We ran r2SCAN+D3(BJ) on zirconium disulphide (ZrS₂) (space group No. 194) and found that its atomic volume is 23 Å³ per atom.

We ran AM05 on NbNi₂Al₃ (space group No. 123) and found that its density of states N(E) averaged over approximately E_F ± 0.2 eV is 0.411 states/eV per atom.

We ran vdW-DF-cx on CuAl₃P₂Se₂ (space group No. 115) and found that its calculated bandgap is 0.9 eV.

We ran DFT-PBEsol on TaNbMn2Cr2 (space group Imm2) and found that its net spin moment is 0.2 μB/atom.